DFT results

BH3 adsorbed on α-cristobalite SiO2(101) with 2.4 OSiMe3 and 2.4 OH per nm², coverage 0.61 per nm², intact
functional: rev-vdW-DF2//r2SCAN+rVV10
remark: not checked against measurements; distant slab atoms move, so it may depend on the cell's size; one of several forms of this termination; counts from the monomer, though the vapour can be largely dimers; at best metastable, as a reacted form is lower in r2SCAN+rVV10
adsorption energy E_ads (negative = exothermic): -0.78 eV